HSE12s run on ScBiSe (scandium bismuth selenide) (I4/mmm) finished: computed energy gap = 0.00 eV
GGA-PBEsol run on ordered Ba0.5Ca0.5Sr2InO (I4/mmm), +3.38% shear, axes [001] and [100] finished: lowest ω_opt(Γ) (< 0 if imaginary) = 11.48 cm-1
r²SCAN run on Ga3PSb2 (I-4m2), at 0.5 GPa finished: V/N = 25.6 A^3/atom
GGA-PBEsol run on lanthanum orthotantalate (I41/a), under biaxial strain of +2.4% in the (001) plane finished: lowest ω_opt(Γ) (< 0 if imaginary) = 72.66 cm-1
GGA-PBEsol run on ordered BeZnS1.25Se0.75 (P3m1) finished: V/N = 17.7 A^3/atom
GGA-PBEsol run on HfTaAl4 (F-43m) finished: ΔEf = -0.31 eV atom⁻¹
HSE06 run on Nb-Pt compound NbPt2 (I4/mmm) (remark: without LO-TO splitting) finished: highest-frequency Γ mode without LO–TO splitting = 177 cm-1
r²SCAN run on L12 Au3Cu, under biaxial strain of +1% in the (110) plane finished: computed energy gap = 0.00 eV; vs expt.: unstrained Au3Cu (ordered L1_2, Pm-3m): band gap = 0 eV (metallic, no gap)
AK13 run on Cs2KCuF6 (Fm-3m), -0.8% biaxial strain in the (111) plane finished: largest atomic spin magnetic moment = 1.121 μB
r2SCAN+D3(BJ)-ATM run on MgLiAgTiSe4 (I-4) (remark: doubtful: it includes the strain energy of another functional's geometry) finished: ΔEf = -1.09 eV atom⁻¹
r²SCAN run on Ta2AlC (tantalum aluminum carbide) (R3m), using the V2AlC cell parameters finished: phonon-induced electrical resistivity parallel to the basal plane at room temperature = 5.639 μΩ·cm, ρph(300 K) along c = 29.26 μΩ·cm, electron-phonon coupling constant λ = 0.238, electronic mean free path ℓ at room temperature = 17.58 nm; vs expt.: unstrained Ta2AlC (P63/mmc): resistivity = 25.6 μΩ cm (ceramic), resistivity = 23 μΩ cm (273 K)
GGA-PBEsol run on LaCaSi4 (lanthanum calcium silicide) (I-4m2), using the SrCaSi4 cell parameters finished: density of states within about 0.2 eV of the Fermi energy = 0.404 states/eV per atom, direction-averaged ωp = 4.151 eV, basal-plane Drude plasma energy ħω_p = 4.562 eV, c-axis Drude plasma frequency = 3.174 eV, (ρλ)_avg over directions = 17.83 10⁻¹⁶ Ω m², in-plane ρ0 × λ (⊥ c) = 15.76 10⁻¹⁶ Ω m²